Calculated properties

| compound | symmetry | system | method | remark | energy of substitution [eV] |
|---|---|---|---|---|---|
| Ti₂Pt₉Ge | #123 | substitutional Au on the Pt site (Au_Pt) (site 1 of 4), substituted fraction x = 1/18 | MS-PBEl | doubtful: it includes the strain energy of another functional's geometry | 0.9 |
| Cd₂Zn₂Se₃Te | #5 | substitutional As on the Te site (As_Te), substituted fraction x = 1/4 | PET-OMat-S (machine-learned potential) | - | 1.0 |
| beta-ZnC₂O₄ | - | substitutional Ag on the Zn site (Ag_Zn), substituted fraction x = 1/4 | SevenNet-0+D3(BJ) (machine-learned potential) | - | 2.8 |
| Ba₆Ni₅O₁₅ | #155 | substitutional Pd on the Ni site (Pd_Ni) (site 2 of 3), substituted fraction x = 1/5 | DFT (PBEsol) | - | 0.8 |
| Th₅Pb₄ | #193 | substitutional Cd on the Pb site (Cd_Pb) (8-fold site), substituted fraction x = 1/16 | hybrid DFT (HSE06) | - | 0.8 |
| AlSb | F-43m | Se substituting for Al, 1 in 27 | DFT (PBEsol) | doubtful | 1.8 |
| CaAg₂In₂ | #69 | substitutional Ga on the In site (Ga_In) (5-fold site), substituted fraction x = 1/12 | PET-MAD-S 1.6 (machine-learned potential) | - | -0.1 |
| Y2Ge | P31m | Al substituting for Ge (site 2 of 2), 1 in 9 | MACE-MPA-0 (machine-learned potential) | - | 1.2 |
| Ba₄PI₅ | #2 | substitutional Cl on the I site (Cl_I) (site 3 of 3), substituted fraction x = 1/15 | MACE-MPA-0 (machine-learned potential) | - | -1.1 |
| A-type La₂O₃ | - | substitutional Se on the O site (Se_O) (4-fold site), substituted fraction x = 1/27 | DFT (r2SCAN) | doubtful | 4.8 |
| A15 Mo3Al | Pm-3n | Cr substituting for Al, 1 in 8 | DFT (r2SCAN) | - | 2.0 |
| SnGeSi₁₀ | #156 | substitutional As on the Si site (As_Si) (site 9 of 10), substituted fraction x = 1/40 | hybrid DFT (HSE06) | - | 0.6 |
| CsK2Sb | Fm-3m | Se substituting for Sb, 1 in 8 | DFT (PBEsol) | doubtful | -0.5 |
| HfGe₂ | #15 | substitutional Sn on the Ge site (Sn_Ge) (8-fold site), substituted fraction x = 1/20 | DFT (r2SCAN) | - | 0.6 |
| PbO₂ | #62 | substitutional Ir on the Pb site (Ir_Pb), substituted fraction x = 1/8 | DFT (LDA) | doubtful: it includes the strain energy of another functional's geometry | -0.4 |
| Ti2GaN | P63/mmc | Zr substituting for Ti, 1 in 16 | DFT (LDA) | doubtful: it includes the strain energy of another functional's geometry | 0.5 |
| Hf2NbSb | P4/mmm | Zr substituting for Nb, 1 in 8 | OFR2 | - | 0.0 |
| RbFe₂Te₃ | #20 | substitutional Co on the Fe site (Co_Fe), substituted fraction x = 1/8 | DFT (r2SCAN) | doubtful: the cells may differ in a second way, such as a distortion that only some of them made, so their differences needn't come from the stated change | 0.1 |
| CdHg₃Se₄ | #121 | substitutional Bi on the Se site (Bi_Se), substituted fraction x = 1/16 | DFT (PBEsol) | doubtful: it includes the strain energy of another functional's geometry | 1.6 |
| Sr2PtPd3 | R-3m | Ga substituting for Pt, 1 in 4 | DFT (r2SCAN) | - | 0.2 |
| ScIn₄N₅ | #8 | substitutional Si on the In site (Si_In) (site 4 of 4), substituted fraction x = 1/12 | DFT (PBEsol) | - | -2.4 |
| BaLa₂ZnS₅ | #140 | substitutional Sr on the La site (Sr_La), substituted fraction x = 1/8 | DFT (r2SCAN) | - | 2.2 |
| Pd₃TlH | #221 | substitutional Ge on the Tl site (Ge_Tl), substituted fraction x = 1/7 | SevenNet-0 (machine-learned potential) | - | -0.3 |
| PbCd₃SSe₃ | #25 | substitutional Cu on the Pb site (Cu_Pb), substituted fraction x = 1/4 | hybrid DFT (HSE06) | doubtful: it includes the strain energy of another functional's geometry | 0.5 |